{"compound": "gas-phase ligand exchange between Al(CH3)3 and AlH3 to form AlH(CH3)2 and AlH2(CH3)", "method": "ωB97X-D3(BJ)", "R_Al–C (reacting bond in reactant 1) [Å]": 1.96, "Al–C Mayer bond order in the first reactant (reacting bond)": 1.05, "Hirshfeld charge of Al in the first reactant [e]": 0.59, "Al–H interatomic distance for the bond undergoing reaction in the second reactant [Å]": 1.59, "MBO(Al–H) for the reacting bond in the second reactant": 0.95, "net atomic charge of Al in the second reactant from Hirshfeld analysis [e]": 0.49}
{"compound": "gaseous AlEtCl2", "method": "PBE0-D3(BJ)", "d(Al-C), centre to ligand [Å]": 1.938, "d(Al-Cl), centre to ligand [Å]": 2.092, "intrinsic atomic orbital charge on the central Al [e]": 1.06, "Q_Bader of the central Al [e]": 2.33}
{"compound": "gas-phase ligand exchange between Al(CH3)2Cl and AlH(CH3)2 to form AlH(CH3)Cl and Al(CH3)3", "method": "ωB97X-D3(BJ)", "R_Al–C (reacting bond in reactant 1) [Å]": 1.94, "Al–C Mayer bond order in the first reactant (reacting bond)": 1.10, "Hirshfeld charge of Al in the first reactant [e]": 0.58, "Al–H interatomic distance for the bond undergoing reaction in the second reactant [Å]": 1.59, "MBO(Al–H) for the reacting bond in the second reactant": 0.94, "net atomic charge of Al in the second reactant from Hirshfeld analysis [e]": 0.55}
{"compound": "product complex of the gas-phase ligand exchange NiCp2 + AlCl3 → NiCpCl + AlCpCl2", "system": "triplet", "method": "ωB97X-D3(BJ)", "aluminum–carbon distance for the bond that the reaction forms [Å]": 2.22, "MBO(Al–C) for the bond formed during the reaction": 2.22}
{"compound": "pre-reaction complex of the gas-phase ligand exchange SiH(CH3)3 + AlH3 → SiH2(CH3)2 + AlH2(CH3)", "system": "singlet", "method": "ωB97X-D3(BJ)", "aluminum–carbon distance for the bond that the reaction forms [Å]": 3.45, "MBO(Al–C) for the bond formed during the reaction": 0.00}
{"compound": "the reactant complex of the gas-phase ligand exchange Mo(CH2CHCH2)Cp(CO)2 + Al(CH3)3 → Mo(CH2CHCH2)(CH3)(CO)2 + Al(CH3)2Cp", "system": "singlet", "method": "ωB97X-D3(BJ)", "aluminum–carbon distance for the bond that the reaction forms [Å]": 4.19, "MBO(Al–C) for the bond formed during the reaction": 0.00}
{"compound": "gaseous Al(CF3)⁻", "system": "doublet, anion of: (trifluoromethyl)aluminium", "method": "ωB97X-D3(BJ)", "internuclear separation R(Al–C) [Å]": 2.153}
{"compound": "gas-phase ligand exchange between AlH(CH3)2 and Si2H6 to form AlH2(CH3) and CH3SiH2SiH3", "method": "ωB97X-D3(BJ)", "R_Al–C (reacting bond in reactant 1) [Å]": 1.95, "Al–C Mayer bond order in the first reactant (reacting bond)": 1.06, "Hirshfeld charge of Al in the first reactant [e]": 0.55, "Si–H interatomic distance for the bond undergoing reaction in the second reactant [Å]": 1.49, "MBO(Si–H) for the reacting bond in the second reactant": 0.95, "q(Si) (Hirshfeld, reacting atom of reactant 2) [e]": 0.2}
{"compound": "gaseous AlEt3", "method": "PBE0-D3(BJ)", "d(Al-C), centre to ligand [Å]": 1.967, "intrinsic atomic orbital charge on the central Al [e]": 1.12, "Q_Bader of the central Al [e]": 2.27}
{"compound": "gaseous AlMe2(PH3)⁻", "system": "singlet, anion of: dimethyl(phosphine)aluminium", "method": "ωB97X-D3(BJ)", "center–ligand internuclear distance R(Al–C) [Å]": 2.050, "internuclear separation R(Al–P) [Å]": 2.578, "angle between two Al–C bonds [deg]": 102, "smallest carbon–aluminum–phosphorus angle [deg]": 96, "maximum C-Al-P angle [deg]": 97}
{"compound": "gaseous AlMeCl2(NMe3)", "method": "PBE0-D3(BJ)", "d(Al-C), centre to ligand [Å]": 1.948, "d(Al-Cl), centre to ligand [Å]": 2.142, "d(Al-N), centre to ligand [Å]": 2.033, "intrinsic atomic orbital charge on the central Al [e]": 0.99, "Q_Bader of the central Al [e]": 2.40}
{"compound": "intermediate in the gas-phase ligand-exchange reaction In(CH3)3 + AlH3 → InH(CH3)2 + AlH2(CH3)", "system": "singlet, with both the old and the new bonds", "method": "ωB97X-D3(BJ)", "aluminum–carbon distance for the bond that the reaction forms [Å]": 2.07, "MBO(Al–C) for the bond formed during the reaction": 0.77}
{"compound": "gaseous Al(vinyl)⁻", "system": "doublet, anion of: vinylaluminium", "method": "ωB97X-D3(BJ)", "remark": "more diffuse functions might bind the anion more; the ion is at best metastable", "center–ligand internuclear distance R(Al–C) [Å]": 2.002}
{"compound": "gaseous AlMe2(SMe)⁻", "system": "doublet, anion of: (methanethiolato)dimethylaluminium", "method": "ωB97X-D3(BJ)", "center–ligand internuclear distance R(Al–C) [Å]": 2.008, "internuclear separation R(Al–S) [Å]": 2.297, "angle between two Al–C bonds [deg]": 113, "smallest carbon–aluminum–sulfur angle [deg]": 105, "maximum C-Al-S angle [deg]": 109}
{"compound": "the reactant complex of the gas-phase ligand exchange Ru(EtCp)(dmpd) + Al(CH3)3 → Ru(EtCp)(CH3) + Al(dmpd)(CH3)2", "system": "singlet; dmpd: 2,4-dimethylpentadienyl", "method": "ωB97X-D3(BJ)", "aluminum–carbon distance for the bond that the reaction forms [Å]": 2.82, "MBO(Al–C) for the bond formed during the reaction": 0.19}
{"compound": "transition state of the gas-phase reaction Al(CH3CH(CH3)O)(CH3)2 + SiH(OSiH3)3 → AlH(CH3CH(CH3)O)(CH3) + Si(CH3)(OSiH3)3", "system": "singlet path; second reactant: a molecular model of a hydride; surface modeled: silica", "method": "ωB97X-D3(BJ)", "interatomic distance R(Al-C) of the cleaving bond [Å]": 2.16, "MBO(Al–C) for the breaking bond": 0.46, "interatomic distance R(Si-H) of the cleaving bond [Å]": 1.72, "MBO(Si–H) for the breaking bond": 0.39, "forming Al–H bond length [Å]": 1.64, "Mayer bond order between the bond-forming Al and H atoms": 0.51}